Calculated properties

According to r²SCAN, against HSE06's band edges, Al on the Ti site in Ti₃Zn₂O₈ [P4₃32] has an acceptor energy level EA measured from the top of the valence band of 1.10 eV, a classical carrier capture barrier ΔEb of 0.93 eV and an acceptor-related photoluminescence band maximum ħω_max of 2.12 eV.
According to r²SCAN+rVV10, against HSE06's band edges, Ag on the Mg site in zincblende magnesium telluride has an acceptor energy level EA measured from the top of the valence band of 1.09 eV and an ionisation energy of the defect's deepest level with respect to the closer band edge of 1.09 eV.
According to a hydrogen-like model (on r²SCAN's band mass), C on the As site in BeGeAsP [Cc] (remark: a hydrogen-like estimate) has an acceptor energy level EA measured from the top of the valence band of 0.04 eV and an ionisation energy of the defect's deepest level with respect to the closer band edge of 0.04 eV.
At the r²SCAN+rVV10, against HSE06's band edges level, As on S's site in Cd4SeS3 [Pmn21] shows an acceptor energy level EA measured from the top of the valence band of 0.98 eV and an ionisation energy of the defect's deepest level with respect to the closer band edge of 0.98 eV.
According to r²SCAN+rVV10, against HSE06's band edges, As on the Se site in Cd₄Te₃Se [Pmm2] has an acceptor energy level EA measured from the top of the valence band of 0.39 eV and an ionisation energy of the defect's deepest level with respect to the closer band edge of 0.39 eV.
At the r²SCAN, against HSE06's band edges level, Cd on the Y site in strontium yttrate [Pnma] shows an acceptor energy level EA measured from the top of the valence band of 0.95 eV and an ionisation energy of the defect's deepest level with respect to the closer band edge of 0.95 eV.
According to r²SCAN+rVV10, against HSE06's band edges, Cu on the Cd site in Cd₃MgTe₄ [P4̄3m] has an acceptor energy level EA measured from the top of the valence band of 0.75 eV, an ionisation energy of the defect's deepest level with respect to the closer band edge of 0.75 eV, a peak emission energy Eem of the defect of 1.06 eV and a classical carrier capture barrier ΔEb of 1.48 eV.
According to r²SCAN+rVV10, against HSE06's band edges, C on the P site in AgP₁₅ [P1̄] has an acceptor energy level EA measured from the top of the valence band of 0.64 eV, an ionisation energy of the defect's deepest level with respect to the closer band edge of 0.64 eV, a peak emission energy Eem of the defect of 0.85 eV and a classical carrier capture barrier ΔEb of 1.12 eV.